Computed values

AgAlP2Se5S [P1, No. 1]
functional: r2SCAN+D3(BJ)
remark: doubtful
orientationally averaged effective hole mass (harmonic average): 0.655 m_e

Cd4HgZnSe6 [P3m1, No. 156]
functional: TASK
orientationally averaged effective hole mass (harmonic average): 0.340 m_e

Cs2AuAs [Cmcm, No. 63]
functional: WC
orientationally averaged effective hole mass (harmonic average): 0.920 m_e

Cd5MgS4TeSe [Pm, No. 6]
functional: DFT-PBEsol
orientationally averaged effective hole mass (harmonic average): 0.340 m_e
Voigt–Reuss–Hill shear modulus: 16.25 GPa
Young's modulus (Voigt–Reuss–Hill average): 44.35 GPa
maximum zone-centre vibrational frequency of the computational cell: 334.8 cm-1
mixing enthalpy with respect to Pmm2 Cd5MgS4Se2 and Pmm2 Cd5MgS4Te2: 0.485 meV atom⁻¹
VRH Poisson's ratio: 0.364